Computed values

compound, case, theory, remark, mean bond length of F bound to 1 cation (at the face with the higher vacuum level) [Å], mean Bader charge of F bound to 1 cation (at the face with the higher vacuum level) [e], mean bond distance from F to its 2 nearest-neighbor cations at the surface where the vacuum level is higher [Å], Bader charge averaged over F atoms bound to 2 cations on the face of higher vacuum level [e], mean bond distance from O to its 2 nearest-neighbor cations at the surface where the vacuum level is higher [Å], Bader charge averaged over O atoms bound to 2 cations on the face of higher vacuum level [e]
free-standing (111) slab of nonpolar orthorhombic (Pbcn) Hf0.5Zr0.5O2 with 5 cation layers, "indexed on a 4.9 × 5.7 × 5.2 Å cell, Hf and Zr in alternate planes, with 2 × (O replaced by 2 F) on each face per 48 Å² cell", r2SCAN+rVV10, not checked against measurements, 1.90, -0.68, 2.12, -0.76, 1.97, -1.25